Computed values

* B3 AlP, biaxial ε∥ = -1%, (001) plane: GFN1-xTB (tight binding) energy relative to the unstrained cell 1.368 meV/atom, mean in-plane stress, positive in tension -1.050 GPa
* hcp Zn (P63/mmc), +3.6% uniaxial strain along [11-20], other dimensions held: MACE-MPA-0 (machine-learned potential) energy relative to the unstrained cell 6.692 meV/atom, uniaxial stress, positive in tension 3.620 GPa
* fcc Ca, biaxial ε∥ = -1%, (111) plane: MEAM (force field) energy relative to the unstrained cell 0.989 meV/atom, mean in-plane stress, positive in tension -0.373 GPa
* alpha-quartz SiO2 (P3121), +2.4% biaxial strain in the (0001) plane, other dimensions held: PBEsol energy relative to the unstrained cell 2.493 meV/atom, mean in-plane stress, positive in tension 1.687 GPa
* wurtzite ZnTe (P6_3mc), -3.6% (0001) biaxial strain, out-of-plane dimension fixed: Stillinger-Weber (force field) energy relative to the unstrained cell 31.77 meV/atom, mean in-plane stress, positive in tension -5.994 GPa
* 6H-SiC (P6_3mc), biaxial ε∥ = +0.8%, (11-20) plane: PET-OMAD-S+D3(BJ) (machine-learned potential) energy relative to the unstrained cell 2.148 meV/atom, mean in-plane stress, positive in tension 4.186 GPa
* tetragonal InAl2NAs2 (I-4m2), biaxial ε∥ = +1%, (001) plane: r²SCAN energy relative to the unstrained cell 1.603 meV/atom, mean in-plane stress, positive in tension 1.378 GPa
* In (I4/mmm), +1.5% biaxial strain in the (110) plane, other dimensions held: PET-OMAD-S (machine-learned potential) (remark: doubtful) energy relative to the unstrained cell 2.868 meV/atom, mean in-plane stress, positive in tension 1.147 GPa
* hexagonal ordered Si0.5Sn0.5 (P-6m2), biaxial ε∥ = -2.4%, (0001) plane: TPSS energy relative to the unstrained cell 14.78 meV/atom, mean in-plane stress, positive in tension -3.702 GPa
* tetragonal ordered Mg0.5Zn0.5Te (P-4m2), -4.5% (001) biaxial strain, out-of-plane dimension fixed: LAK energy relative to the unstrained cell 42.98 meV/atom, mean in-plane stress, positive in tension -5.108 GPa
* LiI (Fm-3m), -2% uniaxial strain along [001]: PBE energy relative to the unstrained cell 1.045 meV/atom, uniaxial stress, positive in tension -0.623 GPa
* trigonal ordered Mg0.5Zn0.5O (P3m1), biaxial ε∥ = +2%, (0001) plane: rigid-ion Morse (force field) energy relative to the unstrained cell 3.588 meV/atom, mean in-plane stress, positive in tension 2.016 GPa